Simulation summary

1. LiBa2AgP2 in P-6m2: GGA-PBEsol elastic Debye temperature 295.1 K
2. BrCa4HP2 in #166: r²SCAN elastic Debye temperature 324.6 K
3. AgAl4Cu3O8 in #166: r²SCAN elastic Debye temperature 596.7 K
4. BaCu2Ga5 in #71: r²SCAN elastic Debye temperature 300.9 K
5. Au2BiCs4P in #38: r²SCAN elastic Debye temperature 87.48 K
6. Fe2NiZnC in P4/mmm: GGA-PBEsol elastic Debye temperature 530.8 K
7. Ag3Cr in #221: r²SCAN elastic Debye temperature 244.9 K
8. Bi2KLaLi2 in #164: GGA-PBEsol elastic Debye temperature 195.9 K
9. Ge2HfSiO8 in Pmmm: GGA-PBEsol elastic Debye temperature 674.2 K
10. Se3Sr2 in #2: LDA elastic Debye temperature 210.0 K
11. HfInZr4 in #65: GGA-PBEsol elastic Debye temperature 249.5 K
12. NbPb4Rh6Ti in #65: GGA-PBEsol elastic Debye temperature 208.5 K
13. RbKNaSb in P63mc: PET-MAD-S 1.6+D3(BJ) (machine-learned potential) elastic Debye temperature 179.4 K
14. HgK2Se4Sn in #121: GGA-PBEsol elastic Debye temperature 162.6 K
15. KHSe in P21/m, on the lattice of RbHSe: HSE elastic Debye temperature 133.1 K
16. Br5ClRb2Ti in #107: GGA-PBEsol elastic Debye temperature 138.4 K
17. PtZr3 in #63: GGA-PBEsol elastic Debye temperature 239.0 K
18. Co3NiSi4Ti2 in #21: GGA-PBEsol elastic Debye temperature 558.2 K
19. rocksalt OSr in #225: AM05 elastic Debye temperature 433.4 K [observed: Debye temperature 437.8 K (rock salt, 298 K, from elastic constants, Hill average of single-crystal elastic constants, ultrasonic pulse)]
20. O8P2Zn3 in #2: HSE elastic Debye temperature 449.3 K
21. Al4As4SZn in #160: r²SCAN elastic Debye temperature 396.4 K
22. Cd2HgS3 in #9: r²SCAN elastic Debye temperature 193.8 K
23. Ba2BiKO5 in #71: GGA-PBEsol elastic Debye temperature 262.2 K
24. half-Heusler ErNiSb in F-43m: GGA-PBEsol elastic Debye temperature 286.8 K